Simulation summary

r2SCAN+rVV10 run on vacuum-separated ZrO2 (111) slab containing 5 cation layers and constructed from the monoclinic structure (space group P21/c), with 3 H2O taken up on each face per 49 Å² cell (remark: not checked against measurements) finished: surface excess stress parallel to the cell edge of length 7.33 Å (positive values indicate tension) = 1.76 N/m, tension-positive surface stress at right angles to the cell's 7.33 Å side = -0.35 N/m, shear surface stress along the 7.33 Å cell edge (absolute value) = 0.65 N/m